First-principles data

Compound & Symmetry & Case & Method & avg. 1NN radial relaxation around the defect (+ outward, − inward) [Å] & Maximum atomic displacement in the host lattice [Å] \\
\hline
Al2GaO6Sc & Cm & neutral Al vacancy (V_Al) (site 2 of 2), cell size N_atoms = 30 & PBEsol & 0.118 & 0.291 \\
Au2O4Sr & I41/a & neutral Sr vacancy (V_Sr), cell size N_atoms = 28 & PBEsol & 0.101 & 0.115 \\
ordered W0.5Mo0.5S1.25Se0.75 & P3m1 & neutral Se-on-S antisite (Se_S) (site 3 of 5), cell size N_atoms = 36 & r²SCAN+D3(BJ) & 0.040 & 0.046 \\
GaLaO6Sc2 & R3 & neutral Sc vacancy (V_Sc) (site 1 of 2), cell size N_atoms = 40 & PBE & 0.168 & 0.468 \\